Calculated properties

When the Sn_{Al} defect in sapphire (Al2O3) (charge +1, no free-carrier scattering, 1e20 defects/cm³, averaged over directions) is calculated with PBEsol (partly with r2SCAN force constants) + T-matrix and Boltzmann transport (remark: the same calculation in r2SCAN missed its lab check on dopants that give free carriers; the defect's scattering is probably a little low), the lattice thermal conductivity at 300 K with a boundary scattering length of 20 nm is 10.7 W/(m·K), the lattice thermal conductivity at 300 K with a boundary scattering length of 100 nm is 16.2 W/(m·K) and the lattice thermal conductivity at 300 K with a boundary scattering length of 1000 nm is 22.9 W/(m·K).